Simulation summary

compound & symmetry & theory & plasma energy [eV] & r.m.s. Fermi speed [×10⁵ m/s] & electrical resistivity times electron MFP [×10⁻¹⁶ Ω m²] & ω$_p$,min [eV] & largest principal value of ω$_p$ [eV] & ρλ along the most favorable axis [×10⁻¹⁶ Ω m²] \\
\hline
V$_5$WMn$_6$ & Cmmm, No. 65 & r2SCAN meta-GGA & 4.17 & 3.57 & 11.1 & 4.05 & 4.27 & 10.7 \\
Mg$_2$Cu$_2$Au$_3$ & Cmmm, No. 65 & r2SCAN meta-GGA & 7.49 & 10.8 & 9.96 & 6.64 & 7.95 & 8.51 \\
SrLaIn4 & Imm2 & r2SCAN meta-GGA & 2.80 & 3.97 & 27.5 & 2.21 & 3.07 & 22.9 \\
Ti$_3$Ru$_2$Rh & P4/mmm, No. 123 & r2SCAN meta-GGA & 4.07 & 4.17 & 13.0 & 3.38 & 4.38 & 11.2 \\